PET-OMat-S (machine-learned potential) run on AlB₅N₆ (P-6m2) (remark: doubtful: it includes the strain energy of another functional's geometry) finished: formation energy from the elements = -0.79 eV atom⁻¹